Computed values

Within hybrid DFT (HSE06), a thin film exposing the (100) face of TiNb2Ga2 (about 14 Å thick (on the ordered crystal's own axes), with Ge for the outermost Ga) is found to have a computed bandgap energy of 0.00 eV.

Within DFT (PBEsol), a thin film exposing the (0001) face of Mg3La (about 8 Å thick, with Ca for the outermost La) is found to have a computed bandgap energy of 0.00 eV.

A free-standing 2D crystal of CoSBr in C2/m (2 layers) was studied in DFT (LDA), where its computed bandgap energy equals 0.45 eV.

Within hybrid DFT (HSE06), a (10-10) film of ScPtSn (about 8 Å thick, with Cu for the outermost Pt) is found to have a computed bandgap energy of 0.00 eV.